Calculated properties

r²SCAN gives the (110) facet of N2 Sr2 Zn1 (I4/mmm, no. 139) (top layer N2 Sr2 Zn1, then N2 Sr2 Zn1) a mean in-plane tensile surface stress of 1.1 N/m.
r2SCAN+rVV10 gives the (041) surface of Sr5Al2As6 (Pbam) (ending in Al over As) a mean in-plane tensile surface stress of 0.5 N/m.